Calculated properties

compound, symmetry, case, theory, result
Cu2HgGeSSe3, Cm, "Ag substituting for Cu, 1 in 8", DFT-HSE06, theoretical width of the largest electronic gap close to EF 0.599 eV; theoretical occupied-unoccupied gap 0.599 eV
GaAl3S4I4, Cm, -, HSE06+D3(BJ), incompressibility 22 GPa
SnPbS2, Pmmn, "(100) facet, d_slab = 8.2 Å", DFT-HSE06, theoretical Eg^dir 1.667 eV
Al2Fe3B2, Cmmm, "(110) facet, d_slab = 8.5 Å", SevenNet-l3i5 (machine-learned potential), surface energy per unit area 2.81 J/m^2